1. α-Al2O3 (space group R-3c), C substitutional on Al adjacent to a Zn substitutional on Al (C_Al–Zn_Al), charge +2, spin 1, about C1 symmetry, nucleus: O with 4 Al at 1.86 to 2.03 Å, 2.54 Å from the atom with the most spin: DD-PBE0 on HSE06 geometries isotropic hyperfine interaction with the oxygen-17 nucleus -6.52 MHz, ¹⁷O anisotropic HFCC A_aniso (A∥ = A_iso + 2A_aniso) -6.36 MHz, nuclear quadrupole coupling constant of ¹⁷O 1.28 MHz, ∫(ρ↑ − ρ↓) dV over the atom's Voronoi cell 0.068 electrons
2. HfO2 (space group Pca2_1), Si substitutional on Hf adjacent to a Zr substitutional on Hf (Si_Hf–Zr_Hf), charge +1, spin 1/2, about C1 symmetry, nucleus: O with 1 Si at 1.78 Å, 1 Hf at 2.48 Å and 1 Zr at 2.71 Å, with the most spin: r2SCAN on HSE06 geometries (remark: the electron may be partly the host's own; in a test radical the isotropic part was over 25% off the all-electron value) isotropic hyperfine interaction with the oxygen-17 nucleus -89.9 MHz, ¹⁷O anisotropic HFCC A_aniso (A∥ = A_iso + 2A_aniso) -105 MHz
3. HfZrO4 (space group Pc), Al on Hf's site next to Al on Hf's site, polar orthorhombic phase, Hf and Zr in alternate (001) planes, charge -1, spin 1/2, about C1 symmetry, nucleus: O with 1 Al at 2.03 Å, 1 Hf at 2.05 Å, 1 Zr at 2.18 Å and 1 O at 2.24 Å, 2.24 Å from the atom with the most spin: DD-PBE0 on HSE06 geometries (remark: this charge is never the stable one) isotropic hyperfine interaction with the oxygen-17 nucleus -61.1 MHz, ¹⁷O anisotropic HFCC A_aniso (A∥ = A_iso + 2A_aniso) -40.2 MHz, nuclear quadrupole coupling constant of ¹⁷O -2.80 MHz, ∫(ρ↑ − ρ↓) dV over the atom's Voronoi cell 0.242 electrons
4. monoclinic ZrO2, Ir substitutional on Zr (Ir_Zr), charge +3, spin 2, about C1 symmetry, nucleus: O with 3 Zr at 2.17 to 2.24 Å, 2.92 Å from the atom with the most spin: HSE06 isotropic hyperfine interaction with the oxygen-17 nucleus -11.7 MHz, ¹⁷O anisotropic HFCC A_aniso (A∥ = A_iso + 2A_aniso) -30.7 MHz, nuclear quadrupole coupling constant of ¹⁷O -13.3 MHz, η_EFG 0.04, ∫(ρ↑ − ρ↓) dV over the atom's Voronoi cell 0.803 electrons, site-projected net spin of s character (PAW sphere) 0.012 electrons